Simulation summary

Se₆Tl₂Y₂Zr [C2/m]
functional: r2SCAN+rVV10
mean Bader basin volume V_Bader of Tl: 31.3 Å³
mean Bader basin volume V_Bader of Y: 15.1 Å³
mean Bader basin volume V_Bader of Zr: 13.6 Å³
mean Bader basin volume V_Bader of Se: 35.2 Å³

Y3Mg3PtCuAg [P-6]
functional: r2SCAN
mean Bader basin volume V_Bader of Y: 17.6 Å³
mean Bader basin volume V_Bader of Mg: 9.0 Å³
mean Bader basin volume V_Bader of Pt: 40.5 Å³
mean Bader basin volume V_Bader of Cu: 40.0 Å³
mean Bader basin volume V_Bader of Ag: 38.5 Å³

MgPt₄Sc₅ [P4/mmm]
functional: r2SCAN
mean Bader basin volume V_Bader of Sc: 11.2 Å³
mean Bader basin volume V_Bader of Mg: 16.5 Å³
mean Bader basin volume V_Bader of Pt: 27.2 Å³

C₂₀H₂₀AgF₆N₄P [I4̄]
functional: r2SCAN+rVV10
mean Bader basin volume V_Bader of Ag: 23.4 Å³
mean Bader basin volume V_Bader of C: 11.1 Å³
mean Bader basin volume V_Bader of P: 2.1 Å³
mean Bader basin volume V_Bader of N: 14.5 Å³
mean Bader basin volume V_Bader of H: 6.4 Å³
mean Bader basin volume V_Bader of F: 14.8 Å³